DFT results

CH3N(ads) → CH3(ads) + N(ads) on C54-TiSi2(131) (Si/Ti termination, a < b < c) was studied in harmonic transition-state theory on r²SCAN+rVV10//rev-vdW-DF2 (remark: the same calculation in rev-vdW-DF2 missed its lab check on barriers), where its log₁₀ of the forward rate constant kf (s⁻¹) at 200 °C equals -3.1, its log₁₀ of the forward rate constant kf (s⁻¹) at 300 °C equals -0.2, its log₁₀ of the forward rate constant kf (s⁻¹) at 400 °C equals 1.9 and its base-10 logarithm of the per-site reverse rate constant in s⁻¹ at 300 °C and unit coverages equals -3.2. Within harmonic transition-state theory on RPBE//rev-vdW-DF2, the reaction Rh(acac)(CO)2* → Rh(CO)2* + acac* on Rh(111) precovered with 23.5 B per nm² (1.57 nm² cell, acac: acetylacetonate) (remark: the surface itself rearranges; the layer has a lower arrangement that the search missed; the saddle has no imaginary mode on a rigid slab; the search may have missed a lower arrangement of the layer; may be too fast, as any rise to the separated fragments isn't counted) is found to have a log₁₀ of the forward rate constant kf (s⁻¹) at 200 °C of -6.9, a log₁₀ of the forward rate constant kf (s⁻¹) at 300 °C of -3.4 and a log₁₀ of the forward rate constant kf (s⁻¹) at 400 °C of -1.0. Within harmonic transition-state theory on RPBE//rev-vdW-DF2, the reaction Mo((CH3)3CN)* + O* → Mo(CH3C(CH2)(CH3)N)* + OH* on Mo(111) is found to have a log10(kf/s⁻¹) at 200 °C, per site at unit coverages of 2.7, a log10(kf/s⁻¹) at 300 °C, per site at unit coverages of 4.4, a log10(kf/s⁻¹) at 400 °C, per site at unit coverages of 5.7 and a base-10 logarithm of the per-site reverse rate constant in s⁻¹ at 300 °C and unit coverages of 8.1. Within harmonic transition-state theory on r²SCAN+rVV10//rev-vdW-DF2, breakdown of CH3C(C)C(C)(CH3)O already adsorbed on ruthenium (0001) into CH3C(C)C(CH3)O* and adsorbed C (remark: the same calculation in rev-vdW-DF2 missed its lab check on barriers) is found to have a log₁₀ of the forward rate constant kf (s⁻¹) at 200 °C of 6.0, a log₁₀ of the forward rate constant kf (s⁻¹) at 300 °C of 7.4, a log₁₀ of the forward rate constant kf (s⁻¹) at 400 °C of 8.3 and a base-10 logarithm of the per-site reverse rate constant in s⁻¹ at 300 °C and unit coverages of 0.4.